When Rh<sub>5</sub>Ti (Cmmm) (at p = 5 GPa) is calculated with DFT (r2SCAN), the D(E) averaged from about 0.2 eV below to about 0.2 eV above E<sub>F</sub> is 0.998 states/eV per atom.